Computed values

We ran RPBE-D3//r²SCAN+rVV10 on SnCl4 on clean Si(100)-p(2×2) with buckled dimers (coverage 0.85 per nm², reacted: split into SnCl2 (on Si) and 2 × Cl (on Si), 2 Sn-Cl bonds opened) (remark: the same calculation in r2SCAN+rVV10 missed its lab check; other products may be lower) and found that its reactive adsorption energy from the gas (negative if exothermic) is -4.91 eV.

When the gas-phase dissociation Ir(acac)(cod)⁺ → Ir(cod) + acac⁺ (rearranged) (acac: acetylacetonato, cod: 1,5-cyclooctadiene) is calculated with ωB97M-V//ωB97X-D3(BJ) (remark: not checked against measurements), the dissociation energy at 0 K is 6.70 eV.

We ran rev-vdW-DF2 on Ni(iPr-amd)2 adsorbed on Al/Ni-terminated NiAl(110) precovered with 12.2 Al per nm² (1.64 nm² cell, iPr-amd: N,N'-diisopropylacetamidinate) and found that its shortest bond from adsorbate N to surface Al is 2.04 Å, its longest C-C bond length within the adsorbate is 1.54 Å, its longest Ni-N bond length within the adsorbate is 2.03 Å and its longest C-N bond length within the adsorbate is 1.50 Å.

When the gas-phase dissociative electron attachment e⁻ + PhCHO → C7H5O (SMILES O=[C]c1ccccc1) + H⁻ (parent molecule: benzaldehyde) is calculated with PBE0-D3(BJ)//ωB97X-D3(BJ) (remark: not checked against measurements), the thermochemical threshold energy at 0 K is 3.15 eV.

We ran optB88-vdW//r²SCAN+rVV10 on the reaction PH3 → PH2* + H* (opening one of the surface's Si-Ge bonds) on Si0.5Ge0.5(100)-(2×1) with the dangling bond of each dimer atom saturated by one H (1.22 nm² supercell) (remark: not checked against measurements; one random arrangement of the alloy) and found that its reaction energy (from the separated reactants to the adsorbed products) is -0.32 eV.

When a (0001) slab in vacuum with 6 cation layers cleaved from bulk wurtzite GaN (space group P6_3mc) (2×2 surface unit cell (35 Å²) with 3 each of OH⁻ and H⁺ adsorbed on the positive and negative sides, respectively) is calculated with r²SCAN on r²SCAN+rVV10 geometries (remark: not checked against measurements; sensitive to the arrangement of H), the vacuum level at the polarization's positive face minus that at its negative face is 2.73 eV.

When V_S + V_S (adjacent, same plane) in freestanding 1L WS2 (2H phase) is calculated with hybrid DFT (HSE06) (remark: such values missed their lab check), the transition level above valence band (0/-1) is 1.87 eV, the transition level below conduction band (0/-1) is 0.49 eV and the transition level relative to the vacuum level (0/-1) is -4.24 eV.

When CCHCHCHC(ads) → CCHCHCC(ads) + H(ads) on the Ir(211) surface is calculated with harmonic transition-state theory on r²SCAN+rVV10//rev-vdW-DF2 (remark: the same calculation in rev-vdW-DF2 missed its lab check on barriers), the log10 of the forward rate constant in s⁻¹ (200 °C) is 6.8, the log10 of the forward rate constant in s⁻¹ (300 °C) is 7.9, the log10 of the forward rate constant in s⁻¹ (400 °C) is 8.7 and the log10 of the backward rate constant in s⁻¹ (300 °C, per site at unit coverages) is 5.2.

We ran HISS on oxygen vacancy with incorporated hydrogen near the interface between amorphous HfO2 and the amorphous In2O3 beneath it (2.0 angstroms inside the HfO2 (amorphous) from interface 1) (remark: one site in one model; a lower structure may be missing; the passivant doesn't stay bonded at the defect; not checked against measurements) and found that its binding energy (positive if bound) relative to a free H atom (Fermi level at the VBM of amorphous In2O3) is 6.52 eV, its binding energy (positive if bound) relative to a free H atom (Fermi level at mid-gap of amorphous In2O3) is 5.04 eV and its binding energy (positive if bound) relative to a free H atom (Fermi level at the CBM of amorphous In2O3) is 3.56 eV.

When the gas-phase dissociation SiOClBr⁺ → SiOBr + Cl⁺ is calculated with ωB97M-V//ωB97X-D3(BJ) (remark: not checked against measurements), the dissociation energy at 0 K is 6.80 eV.

We ran r²SCAN+rVV10 on a Cu monomer on Ta(110) (no chemical reaction with the support) (remark: this method missed its lab check) and found that its binding energy against the free atom (positive if bound) is 4.09 eV.

When the reaction Mo(acac)* + O* → Mo* + CH3C(O)2CHC(CH3)O* on Mo(321) (acac: acetylacetonate) is calculated with rev-vdW-DF2 (remark: the barrier may be too low, as DFT didn't follow the whole path), the Mo-O distance in the transition state (breaking bond) is 2.71 Å, the C-O distance in the transition state (forming bond) is 1.57 Å, the magnitude of the transition state's imaginary frequency (rigid slab) is 123 cm-1, the net Bader charge on the adsorbate in the transition state is -1.95 e and the zero-point correction to the forward barrier is 0.02 eV.

We ran DFT (r2SCAN) on a Ru interstitial defect (Ru_i) in corundum (Al2O3) (overall spin moment 1 μB when the defect charge is +3, 0 μB when it is +2, metastable arrangement when it is +2) (remark: such energies were too low in their lab check) and found that its vertical emission energy if radiative (electron capture at charge +3) is 4.42 eV, its vertical photoionization energy (electron release from charge +2) is 6.50 eV, its vertical emission energy if radiative (hole capture at charge +2) is 0.65 eV and its vertical photoionization energy (hole release from charge +3) is 2.73 eV.

When the step AlCl(ad) + H(ad) → HCl(ad) + Al(ad) on the Rh (111) facet is calculated with harmonic transition-state theory on RPBE//rev-vdW-DF2, the log10 of the forward rate constant in s⁻¹ (200 °C, per site at unit coverages) is -10.6, the log10 of the forward rate constant in s⁻¹ (300 °C, per site at unit coverages) is -6.1, the log10 of the forward rate constant in s⁻¹ (400 °C, per site at unit coverages) is -2.9 and the log10 of the backward rate constant in s⁻¹ (300 °C, per site at unit coverages) is 13.1.

We ran transition-state theory with Eckart tunneling on ωB97M-V//ωB97X-D3(BJ) on the gas-phase reaction MoF6 + Si(NH2)(OSiH3)3 → Mo(NH2)F5 + SiF(OSiH3)3 (second reactant: a molecular model of an amino group on oxide; surface modeled: silicon oxynitride) (remark: not checked against measurements) and found that its log10 of the reaction probability per collision (100 °C, high-pressure limit) is -9.9, its log10 of the reaction probability per collision (200 °C, high-pressure limit) is -9.4, its log10 of the reaction probability per collision (300 °C, high-pressure limit) is -9.2 and its log10 of the reaction probability per collision (400 °C, high-pressure limit) is -8.9.

We ran CCSD(T)//ωB97X-D3(BJ) on the gas-phase ion-pair dissociation e⁻ + NiH2 → NiH⁺ + H⁻ + e⁻ (remark: not checked against measurements; a ground state's spin is unsure) and found that its thermochemical threshold energy at 0 K is 9.79 eV.

When nitrogen interstitial solute in the (103)[010] symmetric tilt grain boundary of WSi2 with the C11b structure (1 solute atom per 1.00 nm²) is calculated with DFT-PBEsol (remark: not checked against measurements), the Rice-Wang change in the work of separation per solute atom (negative if embrittling) (solute at its most stable site on either fracture surface) is -2.68 eV.

When interstitial H in zinc-blende GaP in F-43m is calculated with hybrid DFT (HSE06), the distance from the H atom to its nearest neighbour, P (charge +1) is 1.41 Å and the distance from the H atom to its nearest neighbour, Ga (charge -1) is 1.73 Å.

We ran r²SCAN+rVV10 on the reaction Si-O + HF → Si-F + H-O of one molecule with one Si-O bond in amorphous SiOₓ with x = 1.5 (modelled as Si44O66) (at the bond with the lowest transition state found) (remark: barely checked against measurements; the glass is a bond-switching model; probably about 0.2 eV too low, to judge by coupled cluster on molecules) and found that its activation barrier (from the molecule's lowest state beside the bond) is 0.75 eV.

We ran r²SCAN + SOC + Boltzmann transport with a constant mean free path on PdBaAs in P-6m2 (geometry optimized at the r²SCAN level) (remark: the same calculation in r2SCAN missed its lab check; without dispersion, so weakly bound layers or chains may lie too far apart; so anisotropic that a polycrystal's value can lie far from the mean) and found that its ordinary weak-field Hall coefficient at 295 K (negative if electron-like) (field along a) is 8.27 ×10⁻¹⁰ m³/C, its ordinary weak-field Hall coefficient at 295 K (negative if electron-like) (field along c) is 5.23 ×10⁻¹⁰ m³/C and its ordinary weak-field Hall coefficient at 295 K (negative if electron-like) (averaged over directions) is 7.26 ×10⁻¹⁰ m³/C.

When CHCCHCHCHC* decomposition to CHCCH* + CHCHC* on an Si-terminated IrSi(011) slab with axes labelled so that b < a < c is calculated with harmonic transition-state theory on rev-vdW-DF2 (remark: this method missed its lab check on barriers), the log10 of the forward rate constant in s⁻¹ (200 °C) is -0.5, the log10 of the forward rate constant in s⁻¹ (300 °C) is 1.9, the log10 of the forward rate constant in s⁻¹ (400 °C) is 3.5 and the log10 of the backward rate constant in s⁻¹ (300 °C, per site at unit coverages) is 3.1.

When an N atom (in C6H21HfN3O4Ta; bonded to 2 C and Hf; one of 3 alike) of the adsorbed product of the step Ta-O-H* + Hf(NMe2)4 → Ta-O-Hf(NMe2)3* + HNMe2 (earlier: TaCl5 binds at O-H and loses Cl as HCl, then H2O replaces the grafted group's Cl with OH, releasing HCl (four times)) on low-cristobalite SiO2 (101) facet terminated by single silanols at 4.9/nm² (coverage 0.61 × 10¹⁴ cm⁻²) is calculated with PBEsol ΔSCF on r²SCAN+rVV10 geometries (remark: its lab check passed, but had no case like this; the product may have lower forms), the core-level N 1s binding energy (from the vacuum level of the adsorbate-free surface, calibrated to one measured line) is 403.25 eV.

When a Pca2_1 ZrO2 (011) slab in vacuum (8 cation layers) (polarization along c, NH3 adsorbed on both sides, 3 per side per 38 Å² surface cell) is calculated with LDA on r²SCAN+rVV10 geometries (remark: not checked against measurements; it may have no barrier to the lower form; some molecules are loosely bound and turn easily; sensitive to the arrangement of H; only metastable), the vacuum level at the polarization's positive face minus that at its negative face is -0.70 eV.

When tricarbonyl(trimethylenemethane)ruthenium adsorbed on a full inhibitor layer of bis(dimethylamino)dimethylsilane (bound by SiMe2(NMe2)2 + H* → SiC4H12N* + C2H7N; 3.1 per nm²), less one molecule per cell, on OH-terminated amorphous Ta2O5 (4.7 OH nm⁻²) (1.27 nm² periodic slab, gas held at 10 Pa) is calculated with transition-state theory on optB88-vdW//r²SCAN+rVV10 (remark: not checked against measurements; one patch of a glass that a learned potential made; the slab has a lower form; with estimated vibrations), the log10 of the equilibrium fractional coverage by the intact molecule, ignoring reactions (250 °C) is -7.8.

We ran r²SCAN+rVV10 on polar orthorhombic (Pca21) ZrO2 with Sc on 6.25% of the cation sites and compensating vacancies on 1.56% of the O sites ((001) film at -1% biaxial strain, one quasi-random Zr30Sc2O63 cell, uniform polarization reversal with the polar and spacer layers swapping roles) and found that its volume per cation site (at the transition state) is 33.43 Å³ and its calculated band gap (at the transition state) is 4.20 eV.

We ran B2GP-PLYP-D3(BJ)//ωB97X-D3(BJ) on the gas-phase dissociation Si(CF3)Cl3 → Si(CF3)Cl2 + Cl (remark: not checked against measurements) and found that its bond dissociation energy at 0 K is 4.67 eV.

We ran HSE06 on r²SCAN+rVV10 geometries on ZB GaN containing 8.33% neodymium (cation basis) (fully relaxed, single Ga44Nd4N48 SQS) (remark: not checked against measurements; 4f levels left out) and found that its highest filled level relative to the wurtzite phase's (aligned at the anions) is -0.07 eV and its lowest empty level relative to the wurtzite phase's (aligned at the anions) is -0.12 eV.

When the reaction CH3F* → CH3* + F* on Si-terminated PtSi(011) (axes b < a < c) is calculated with r²SCAN+rVV10//rev-vdW-DF2 (remark: the same calculation in rev-vdW-DF2 missed its lab check), the activation barrier from the adsorbed reactant is 0.24 eV and the energy of the transition state relative to the gas-phase reactant is 0.00 eV.

When H_i defect in amorphous In-Ga-Zn oxide, cation ratio In:Ga:Zn = 4:1:1 (site mean) is calculated with HSE06 (relaxed in HSE06) (remark: a learned potential made the glass; not checked against measurements; in r2SCAN it would probably ionise first at some sites), the lowest single-hop barrier (charge -1, H moves among the metals) is 0.88 eV.

We ran LC-ωPBE-D3(BJ)/SMD//B3LYP-D4 on HF-mediated Ga–O bond scission in the Ga2O3 model cluster GaF2(H2O)-OGa(OH)2(H2O) in water (with 3 extra explicit water molecules and 1 M etchant, route where the new group first attaches to the metal) (remark: this method missed its lab check; the metal has fewer neighbors than in many solids, so may react far more easily than its film; the metal may hold too few waters; ωB97M-V's barriers on metals are below measured ones; forms with a further bridge, which can be much lower, were left out) and found that its Gibbs energy barrier at 25 °C (largest rise from the reactants or any minimum reached first) is 21.9 kJ/mol and its log10 of the Eyring rate per bond in s⁻¹ (25 °C, 1 mol/L of etchant) is 9.0.

We ran rev-vdW-DF2 on adsorbed layer of H atoms on W(110) (surface cell area 1.14 nm²) and found that its work function (7.9 per nm²) is 4.80 eV, its mean Bader charge per adsorbate (7.9 per nm²) is -0.45 e, its work function (10.5 per nm²) is 4.73 eV, its mean Bader charge per adsorbate (10.5 per nm²) is -0.45 e, its work function (14.1 per nm²) is 4.61 eV and its mean Bader charge per adsorbate (14.1 per nm²) is -0.44 e.

We ran DFT-PBEsol on ZnPt5P in P4/mmm (geometry optimized at the r²SCAN level) and found that its ballistic conductance per area (across the (001) plane) is 0.485 ×10¹⁵ S/m², its ballistic conductance per area (across the (100) plane) is 0.497 ×10¹⁵ S/m², its ballistic conductance per area (across the (110) plane) is 0.502 ×10¹⁵ S/m², its ballistic conductance per area (across the (101) plane) is 0.507 ×10¹⁵ S/m² and its ballistic conductance per area (across the (111) plane) is 0.511 ×10¹⁵ S/m².